cubic Al1 Co1 Ru1 Ti1 (210) [F4̄3m], without spin polarization / PBEsol / work function Φ: 4.12 eV